Computed values

Crystal & Space group & Functional & Remark & ω$_{max}$(Γ) [cm-1] \\
\hline
tetragonal AgCd$_{2}$AlSe$_{4}$ & I-42m, #121 & PET-MAD-S 1.6 (machine-learned potential) & without LO-TO splitting & 342 \\
monoclinic BiSO$_{3}$F & P2$_{1}$/m, #11 & PBEsol & without LO-TO splitting & 948 \\
monoclinic Sr$_{2}$AlGeAs & P2$_{1}$/m, #11 & PET-OMat-S (machine-learned potential) & without LO-TO splitting & 379 \\
rhombohedral La$_{2}$SeF$_{2}$Cl$_{2}$ & R-3m, #166 & rVV10 & without LO-TO splitting & 313 \\
tetragonal TaAu$_{4}$ & I4/mmm, #139 & EAM (force field) & doubtful: it relaxed to a cell whose proportions differ from the given one's by over 8%; without LO-TO splitting & 123 \\
orthorhombic In$_{2}$GaP$_{2}$Sb & Imm2, #44 & PBEsol & without LO-TO splitting & 346 \\
tetragonal YSc$_{2}$Ir$_{3}$ & P4/mmm, #123 & PET-OMat-S (machine-learned potential) & without LO-TO splitting & 323 \\
Ba2AuP & R3m & SevenNet-0 (machine-learned potential) & without LO-TO splitting & 177 \\